According to HSE06 on r2SCAN+rVV10 geometries, a substrate-free Hf0.5Zr0.5O2 film with a thickness of 4 cation layers, cut parallel to the (101) plane of the polar Pca21 crystal (polar c axis, layer-by-layer Hf/Zr ordering, coverage of 3 H2O on each face with 1 H⁺ relocated from the positive to the negative face, both per 37 Å²) (remark: not checked against measurements; the bare film is only metastable; sensitive to the arrangement of H) has an IE shift vs. bare film (from bulk Ev, avg. of both faces) of -0.11 eV.
According to one-shot HSE06 on r2SCAN+rVV10 orbitals and geometries, a freestanding ZnO thin film with (100) surfaces and 8 cation layers derived from the Fm-3m rocksalt structure (2×2 surface unit cell, area 36 Å², HF adsorbed on both sides, 2 on each) (remark: not checked against measurements; sensitive to the arrangement of H) has an IE shift vs. bare film (from bulk Ev, avg. of both faces) of -1.02 eV.